DFT results

| Crystal | Symmetry | Case | Functional | Remark | Result |
|---|---|---|---|---|---|
| Cd2HgSe3 | I4/mmm | - | r2SCAN+rVV10 | - | electronic density of states near the Fermi level (within about 0.2 eV) 0.316 states/eV per atom |
| Pb2MnWO6 | Fm-3m | - | BLYP | - | computed E<sub>gap</sub> 0.00 eV |
| In2O3 | Pbcn | +2.4% shear strain between [001] and [010] | PET-OMAD-S (machine-learned potential) | - | energy difference ΔE with respect to the unstrained lattice 1.284 meV/atom; shear component of the stress tensor 1.396 GPa |
| MgTi<sub>2</sub>O<sub>4</sub> | Fd-3m | -3.6% biaxial strain in the (111) plane | LAK | - | electronic density of states near the Fermi level (within about 0.4 eV) 0.583 states/eV per atom |
| Sc<sub>2</sub>SbSe | R-3m | - | r2SCAN-L | - | electronic density of states near the Fermi level (within about 0.2 eV) 0.512 states/eV per atom; Fermi velocity averaged over the Fermi surface 4.659 10⁵ m/s |
| TlRbLi2Te2 | P4mm | - | LDA | without LO-TO splitting | highest phonon wavenumber at q = 0 (without LO–TO splitting) 333 1/cm |
| MoRu<sub>2</sub>Al<sub>6</sub> | Fmmm | +0.5% biaxial strain in the (001) plane | r²SCAN | - | volume 14.3 Å³/atom |
| TiIrCu<sub>4</sub> | F-43m | +2.4% biaxial strain in the (001) plane, other dimensions held | LDA | - | computed E<sub>gap</sub> 0.00 eV |
| Ge<sub>3</sub>SSe<sub>3</sub>Te<sub>2</sub> | P3m1 | -1.2% biaxial strain in the (0001) plane | rev-vdW-DF2 | - | electronic density of states near the Fermi level (within about 0.2 eV) 0.479 states/eV per atom; mean in-plane stress σ<sub>∥</sub> (positive = tensile) -1.331 GPa |
| Fe<sub>3</sub>Ni<sub>7</sub> | C2/m | +1.5% biaxial strain in the (001) plane | PET-OMat-S (machine-learned potential) | - | energy difference ΔE with respect to the unstrained lattice 4.696 meV/atom; mean in-plane stress σ<sub>∥</sub> (positive = tensile) 4.442 GPa |
| LiLaSe2 | R-3m | - | WC | - | ΔH<sub>f</sub> -1.72 eV per atom |
| CsLiZnTe2 | I-4m2 | - | WC | - | lowest zone-centre optic mode frequency (negative when imaginary) 55.24 1/cm |
| ZrTi<sub>2</sub>MoZn<sub>2</sub> | Cmmm | -3% uniaxial strain along [001] | HSE | - | computed E<sub>gap</sub> 0.00 eV |
| In<sub>4</sub>GaAlP<sub>6</sub> | Cm | - | r²SCAN | - | ΔH<sub>f</sub> -0.44 eV per atom |
| Na<sub>3</sub>Sc<sub>3</sub>Ga<sub>2</sub>N<sub>6</sub> | P-6 | +0.8% biaxial strain in the (0001) plane | GGA-PBEsol | - | volume 13.3 Å³/atom |
| Ba<sub>2</sub>TlNbO<sub>6</sub> | R-3 | - | r²SCAN | - | relative energy E<sub>rel</sub> (reference: I4/m structure) 0.18 meV/atom |
| tetragonal platinum(II) sulfide | - | +0.75% biaxial strain in the (001) plane | GGA-PBEsol | - | energy difference ΔE with respect to the unstrained lattice 0.784 meV/atom; mean in-plane stress σ<sub>∥</sub> (positive = tensile) 1.217 GPa |
| LiAgAlGaS<sub>4</sub> | I-4 | - | HSE | - | length of lattice vector a 5.665 Å; c lattice constant 10.36 Å; theoretical density 3.395 g/cm3; average distance from each atom to its closest neighbor 2.325 Å |
| Fe<sub>2</sub>Ni | P-3m1 | - | PBEsol+DMFT | - | computed E<sub>gap</sub> 0.00 eV |
| ZnHgSSe | P3m1 | on the lattice of CdHgSSe | HSE | - | computed E<sub>gap</sub> 0.90 eV |
| Ti<sub>3</sub>Sn | Pm-3m | on the lattice of Sc3Sn | PET-OMat-S (machine-learned potential) | - | shear modulus (VRH average) 17.25 GPa; aggregate Young's modulus Y (VRH) 41.87 GPa; c<sub>11</sub> 37.02 GPa; c<sub>12</sub> 18.02 GPa; c<sub>44</sub> 25.72 GPa; Hill-averaged Poisson ratio 0.213 |
| Zn<sub>2</sub>V<sub>3</sub>MnO<sub>8</sub> | R-3m | - | r²SCAN | doubtful: it includes the strain energy of another functional's geometry | ΔH<sub>f</sub> -2.24 eV per atom |
| NaBrF2 | R-3m | at 5 GPa | PBE0 | - | computed E<sub>gap</sub> 3.53 eV |
| B19 WIr | - | +2.4% uniaxial strain along [001], other dimensions held | HSE | - | computed E<sub>gap</sub> 0.00 eV |